ωB97X-D3(BJ) predicts that the gas-phase proton-transfer reaction SiH3N(CH3)2 + HCl → SiH2ClN(CH3)2 + H2 has an activation entropy at 298 K and 1 bar (from separated reactants, singlet path) of -147.4 J/(mol K) and a zero-point contribution to the activation enthalpy (from separated reactants, singlet path) of 5.6 kJ/mol.
ωB97X-D3(BJ) gives the gas-phase oxidative addition Ir(MeCp) + H2O → IrH(MeCp)(OH) an activation entropy at 298 K and 1 bar (from separated reactants, triplet path) of -150.1 J/(mol K) and a zero-point contribution to the activation enthalpy (from separated reactants, triplet path) of -2.2 kJ/mol.
ωB97X-D3(BJ) gives gas-phase CH3CH2I oxidative addition at the iridium center of [Ir(acac)(CO)] affording [Ir(C2H5)(acac)I(CO)] (acac: acetylacetonate) an activation entropy at 298 K and 1 bar (from separated reactants, singlet path) of -180.8 J/(mol K) and a zero-point contribution to the activation enthalpy (from separated reactants, singlet path) of -1.1 kJ/mol.
ωB97X-D3(BJ) gives the vapor-phase conversion of RhCl(PF3) into Rh(SiH2Cl)Cl2(PF3) via SiH2Cl2 oxidative addition an activation entropy at 298 K and 1 bar (from separated reactants, triplet path) of -167.7 J/(mol K) and a zero-point contribution to the activation enthalpy (from separated reactants, triplet path) of 1.8 kJ/mol.
ωB97X-D3(BJ) predicts that the gas-phase reaction Al(CH3)3 + Si(OH)(NH2)3 → Al(OSi(NH2)3)(CH3)2 + CH4 (second reactant: a molecular model of a silanol on nitride; surface modeled: silicon nitride) has an activation entropy at 298 K and 1 bar (from separated reactants, singlet path) of -182.2 J/(mol K) and a zero-point contribution to the activation enthalpy (from separated reactants, singlet path) of -2.8 kJ/mol.
ωB97X-D3(BJ) gives the gas-phase reaction HfCp2Cl2 + SiF(OH)(OSiH3)2 → Hf(OSiF(OSiH3)2)Cp2Cl + HCl (second reactant: a molecular model of a silanol beside a fluoride; surface modeled: silica) an activation entropy at 298 K and 1 bar (from separated reactants, singlet path) of -236.5 J/(mol K) and a zero-point contribution to the activation enthalpy (from separated reactants, singlet path) of -1.2 kJ/mol.
ωB97X-D3(BJ) gives the gas-phase silylation Al(CH3)2Cl + SiH4 → Al(SiH3)(CH3)2 + HCl an activation entropy at 298 K and 1 bar (from separated reactants, singlet path) of -134.9 J/(mol K) and a zero-point contribution to the activation enthalpy (from separated reactants, singlet path) of -3.2 kJ/mol.
ωB97X-D3(BJ) gives the gas-phase protolysis MoCp(CO)2(NO) + HI → MoI(CO)2(NO) + CpH an activation entropy at 298 K and 1 bar (from separated reactants, singlet path) of -160.4 J/(mol K) and a zero-point contribution to the activation enthalpy (from separated reactants, singlet path) of -0.7 kJ/mol.
ωB97X-D3(BJ) predicts that the gas-phase abstraction Ru(C6H6)(chd) + H → Ru(cyclo[CH2CHCHCHCHCH])(C6H6) + H2 (chd: 1,3-cyclohexadiene) has an activation entropy at 298 K and 1 bar (from separated reactants, doublet path) of -104.4 J/(mol K) and a zero-point contribution to the activation enthalpy (from separated reactants, doublet path) of -6.2 kJ/mol.
ωB97X-D3(BJ) (ωB97X-V for some structures) gives the gas-phase reaction Ru(cymene) + Si(OH)4 → RuH(OSi(OH)3)(cymene) (second reactant: a molecular model of a silanol, in a model with no Si-H; surface modeled: silica; cymene: p-cymene) (remark: another of the model's groups binds in the highest saddle, which may lie too low) an activation entropy at 298 K and 1 bar (from separated reactants, triplet path) of -179.6 J/(mol K) and a zero-point contribution to the activation enthalpy (from separated reactants, triplet path) of -6.8 kJ/mol.
ωB97X-D3(BJ) predicts that the gas-phase abstraction Si(CH3)3(N(CH3)2) + CH3 → Si(CH3)3(N(CH2)(CH3)) + CH4 has an activation entropy at 298 K and 1 bar (from separated reactants, doublet path) of -128.6 J/(mol K) and a zero-point contribution to the activation enthalpy (from separated reactants, doublet path) of -2.0 kJ/mol.
ωB97X-D3(BJ) gives the gas-phase reaction MoOF4 + SiH3NHSiH3 → Mo(N(SiH3)2)(OH)F4 (second reactant: a molecular model of an imide bridge; surface modeled: silicon nitride) an activation entropy at 298 K and 1 bar (from separated reactants, singlet path) of -187.4 J/(mol K) and a zero-point contribution to the activation enthalpy (from separated reactants, singlet path) of -3.5 kJ/mol.
ωB97X-D3(BJ) gives the gas-phase reaction HfCl4 + SiH(NH2)3 → HfHCl3 + SiCl(NH2)3 (second reactant: a molecular model of a hydride on nitride; surface modeled: silicon nitride) (remark: another of the model's groups binds in the highest saddle, which may lie too low) an activation entropy at 298 K and 1 bar (from separated reactants, singlet path) of -188.0 J/(mol K) and a zero-point contribution to the activation enthalpy (from separated reactants, singlet path) of 6.9 kJ/mol.
ωB97X-D3(BJ) gives the gas-phase protolysis Si(CH3)4 + HCl → SiCl(CH3)3 + CH4 an activation entropy at 298 K and 1 bar (from separated reactants, singlet path) of -131.4 J/(mol K) and a zero-point contribution to the activation enthalpy (from separated reactants, singlet path) of 9.3 kJ/mol.
ωB97X-D3(BJ) predicts that the gas-phase ligand exchange Pt(CH3)2(cod) + SiH2Cl2 → Pt(CH3)(cod)Cl + SiH2ClCH3 (cod: 1,5-cyclooctadiene) has an activation entropy at 298 K and 1 bar (from separated reactants, singlet path) of -197.5 J/(mol K) and a zero-point contribution to the activation enthalpy (from separated reactants, singlet path) of 8.2 kJ/mol.
ωB97X-D3(BJ) predicts that gas-phase silyl group transfer between InCl3 and SiH2Cl2 producing In(SiHCl2)Cl2 and HCl has an activation entropy at 298 K and 1 bar (from separated reactants, singlet path) of -150.5 J/(mol K) and a zero-point contribution to the activation enthalpy (from separated reactants, singlet path) of -7.7 kJ/mol.
ωB97X-D3(BJ) predicts that the gas-phase oxidative addition Rh(C2H4)Cp + CH3CH2I → Rh(C2H4)(C2H5)CpI has an activation entropy at 298 K and 1 bar (from separated reactants, singlet path) of -181.3 J/(mol K) and a zero-point contribution to the activation enthalpy (from separated reactants, singlet path) of 2.2 kJ/mol.
ωB97X-D3(BJ) predicts that the gas-phase ligand exchange Mo(CH2CHCH2)Cp(CO)2 + SiH2Cl2 → MoCpCl(CO)2 + SiH2ClCH2CHCH2 has an activation entropy at 298 K and 1 bar (from separated reactants, singlet path) of -183.4 J/(mol K) and a zero-point contribution to the activation enthalpy (from separated reactants, singlet path) of 3.2 kJ/mol.
ωB97X-D3(BJ) gives the gas-phase addition WOCl4 + HI → W(OH)Cl4I an activation entropy at 298 K and 1 bar (from separated reactants, singlet path) of -144.2 J/(mol K) and a zero-point contribution to the activation enthalpy (from separated reactants, singlet path) of -1.1 kJ/mol.
ωB97X-D3(BJ) predicts that the gas-phase proton-transfer reaction PtCl2(CO)2 + HCOOH → Pt(HCOO)Cl(CO)2 + HCl has an activation entropy at 298 K and 1 bar (from separated reactants, singlet path) of -176.1 J/(mol K) and a zero-point contribution to the activation enthalpy (from separated reactants, singlet path) of 1.1 kJ/mol.
ωB97X-D3(BJ) predicts that the ligand redistribution TiI4(g) + SiH2Cl2(g) → TiHI3(g) + SiHCl2I(g) has an activation entropy at 298 K and 1 bar (from separated reactants, singlet path) of -168.0 J/(mol K) and a zero-point contribution to the activation enthalpy (from separated reactants, singlet path) of 1.9 kJ/mol.
ωB97X-D3(BJ) gives the ligand redistribution Ir(CH2CHCH2)(CO)3(g) + AlH3(g) → IrH(CO)3(g) + AlH2(CH2CHCH2)(g) an activation entropy at 298 K and 1 bar (from separated reactants, singlet path) of -137.7 J/(mol K) and a zero-point contribution to the activation enthalpy (from separated reactants, singlet path) of 5.5 kJ/mol.
ωB97X-D3(BJ) gives the gas-phase reaction Hf(CH3O)(MeCp)2(CH3) + Si(NH2)4 → Hf(CH3O)(MeCp)2(NH2) + Si(CH3)(NH2)3 (second reactant: a molecular model of an amino group; surface modeled: silicon nitride) (remark: another of the model's groups binds in the highest saddle, which may lie too low) an activation entropy at 298 K and 1 bar (from separated reactants, singlet path) of -215.0 J/(mol K) and a zero-point contribution to the activation enthalpy (from separated reactants, singlet path) of 13.9 kJ/mol.
ωB97X-D3(BJ) gives the gas-phase ligand exchange Nb(CH3O)5 + Si2H6 → NbH(CH3O)4 + CH3OSiH2SiH3 an activation entropy at 298 K and 1 bar (from separated reactants, singlet path) of -194.3 J/(mol K) and a zero-point contribution to the activation enthalpy (from separated reactants, singlet path) of 9.8 kJ/mol.
ωB97X-D3(BJ) predicts that the gas-phase ligand exchange Pt(CH3)3Cp + BH3 → PtH(CH3)2Cp + BH2CH3 has an activation entropy at 298 K and 1 bar (from separated reactants, singlet path) of -170.1 J/(mol K) and a zero-point contribution to the activation enthalpy (from separated reactants, singlet path) of 11.6 kJ/mol.
ωB97X-D3(BJ) gives the gas-phase reaction Al(CH3CH(CH3)O)(CH3)2 + Si(OH)(NH2)3 → Al(CH3CH(CH3)O)(OSi(NH2)3)(CH3) + CH4 (second reactant: a molecular model of a silanol on nitride; surface modeled: silicon nitride) an activation entropy at 298 K and 1 bar (from separated reactants, singlet path) of -214.2 J/(mol K) and a zero-point contribution to the activation enthalpy (from separated reactants, singlet path) of -2.9 kJ/mol.
ωB97X-D3(BJ) predicts that the gas-phase proton-transfer reaction AlF3 + HI → AlF2I + HF has an activation entropy at 298 K and 1 bar (from separated reactants, singlet path) of -133.3 J/(mol K) and a zero-point contribution to the activation enthalpy (from separated reactants, singlet path) of 0.3 kJ/mol.
ωB97X-D3(BJ) gives gas-phase abstraction from Si(OCH3)4 by atomic hydrogen to form Si(OCH2)(OCH3)3 and H2 an activation entropy at 298 K and 1 bar (from separated reactants, doublet path) of -90.9 J/(mol K) and a zero-point contribution to the activation enthalpy (from separated reactants, doublet path) of -6.0 kJ/mol.
ωB97X-D3(BJ) predicts that gas-phase silyl group transfer between SnCl2 and Si2H6 producing Sn(SiH3)Cl and SiH3Cl has an activation entropy at 298 K and 1 bar (from separated reactants, singlet path) of -166.3 J/(mol K) and a zero-point contribution to the activation enthalpy (from separated reactants, singlet path) of 6.9 kJ/mol.
ωB97X-D3(BJ) predicts that the vapor-phase conversion of IrCl(CO)3 into IrH(OH)Cl(CO)3 via H2O oxidative addition has an activation entropy at 298 K and 1 bar (from separated reactants, singlet path) of -141.8 J/(mol K) and a zero-point contribution to the activation enthalpy (from separated reactants, singlet path) of -2.4 kJ/mol.
ωB97X-D3(BJ) predicts that the abstraction NbCl5(g) + CH3(g) → NbCl4(g) + CH3Cl(g) has an activation entropy at 298 K and 1 bar (from separated reactants, doublet path) of -122.0 J/(mol K) and a zero-point contribution to the activation enthalpy (from separated reactants, doublet path) of 9.3 kJ/mol.
ωB97X-D3(BJ) gives the gas-phase ligand exchange WH2Cp2 + Al(CH3)3 → WH(CH3)Cp2 + AlH(CH3)2 an activation entropy at 298 K and 1 bar (from separated reactants, singlet path) of -192.5 J/(mol K) and a zero-point contribution to the activation enthalpy (from separated reactants, singlet path) of 5.4 kJ/mol.